DFT results

crystal  symmetry  system  theory  remark  surface energy [J/m2]
L10 NiPt  -  (1 1 0) slab, 7.6 Å film  WC  doubtful: it includes the strain energy of another functional's geometry  2.6
α-GeTe  -  (11-20) slab, 12.7 Å film  PET-MAD-S 1.6 (machine-learned potential)  -  0.3
rock-salt MnO  Fm-3m, No. 225  (0 0 1) slab, 8.9 Å film  PBE  not the ground state  0.5
Pd2AuSn2  P3m1, No. 156  (11-20) slab, 8.9 Å film  PBEsol  -  1.0
zinc-blende CdS  -  (1 1 0) slab, 4.2 Å film  PBE  -  0.3
Ti2PtNiSi2  Pmn2_1, No. 31  (1 0 0) slab, 7.4 Å film  PET-OMat-S (machine-learned potential)  -  2.2
ZrWGe2Si2  Amm2, No. 38  (0 1 0) slab, 4.8 Å film  PET-OMAD-S (machine-learned potential)  -  1.4
ordered Hf0.5Zr0.5O2  Pc, No. 7  (0 1 0) slab, 15.7 Å film  PBEsol  -  1.5
ilmenite LiNbO3  -  (10-11) slab, 13.0 Å film  SevenNet-0+D3(BJ) (machine-learned potential)  -  1.0
Pb4TeSSe2  I4/mmm, No. 139  (1 0 0) slab, 15.4 Å film  r2SCAN+rVV10  doubtful: it includes the strain energy of another functional's geometry  0.4
CoNi2Si6  I4/mmm, No. 139  (1 0 0) slab, 3.8 Å film  LDA  doubtful: it includes the strain energy of another functional's geometry  1.8
ordered Ga0.25Al0.75As  P-3m1, No. 164  (11-20) slab, 9.3 Å film  PET-OMAD-S (machine-learned potential)  -  0.7
AlBNP  P3m1  (11-20) surface, 6.3 Å film  PET-OMAD-S (machine-learned potential)  -  1.4
Ga3AlPAs3  R3m, No. 160  (11-20) slab, 6.0 Å film  LDA  doubtful: it includes the strain energy of another functional's geometry  0.9
KMgAs  P4/nmm, No. 129  (1 0 0) slab, 9.2 Å film  PBE  -  0.5
MgCdZn2O4  Amm2, No. 38  (0 1 0) slab, 8.0 Å film  PBE+D4  doubtful: it includes the strain energy of another functional's geometry  2.2